Computed values

Formula, Symmetry, System, Method, Remark, Substitution energy [eV]
cubic TlNaCs2F6, "Fm-3m, no. 225", "Si-for-Tl substitution, 1 in 4", LDA, doubtful: it includes the strain energy of another functional's geometry, -5.72
fergusonite LaNbO4, C2/c, "Y substituting for La, 1 in 4", PET-OMat-S+D3(BJ) (machine-learned potential), -, 0.00
Pd2P2O7, C2/c, "Ga substituting for Pd (site 2 of 2), 1 in 8", PBEsol, -, -2.33
delta′-Ti2N, -, "S-for-N substitution, 1 in 10", PBEsol, -, 2.52
trigonal V2Mo2S3Se5, "P3m1, no. 156", "Bi-for-vanadium substitution (next to 6 Se), 1 in 6", N12, doubtful: it includes the strain energy of another functional's geometry, 4.05
ilmenite-type ZnSiO3, -, "Ni-for-Zn substitution, 1 in 8", r²SCAN, -, 0.98
monoclinic V3Ti2ZrC6, "C2/m, no. 12", "Mn-for-Ti substitution, 1 in 4", r²SCAN, -, 2.87
cubic Cu3Ru4O12, "Im-3, no. 204", "S-for-O substitution, 1 in 24", LDA, doubtful: it includes the strain energy of another functional's geometry, 2.89
CrB-type NiB, -, "Ge-for-Ni substitution, 1 in 12", r²SCAN, -, 4.26
tetragonal PtV7, "I4/mmm, no. 139", "W-for-vanadium substitution (next to 4 Pt and 10 V), 1 in 28", PET-OMat-S (machine-learned potential), -, 0.18
tetragonal Pt9Y2Sb, "P4/mmm, no. 123", "Bi-for-Sb substitution, 1 in 4", r²SCAN, -, 0.68
tetragonal Rh2BaP2, "I4/mmm, no. 139", "Ir-for-Rh substitution, 1 in 10", PBEsol, -, 0.29
TeSe2, -, "Ga-for-Te substitution in a sheet, 1 in 16", AM05, doubtful: it includes the strain energy of another functional's geometry, -0.62
trigonal In3La9N2, "P-3m1, no. 164", "C-for-N substitution, 1 in 4", PBEsol, -, 2.52
chalcopyrite MgSiP2, I-42d, "Ag substituting for Mg, 1 in 10", HSE06, doubtful: it includes the strain energy of another functional's geometry, 2.40
orthorhombic Fe3Mn13, "Amm2, no. 38", "Zn-for-Fe substitution (next to 2 Fe and 10 Mn), 1 in 6", r2SCAN+rVV10, "doubtful: the cells may be in different spin or electronic states, so their differences needn't come from the stated change", -0.72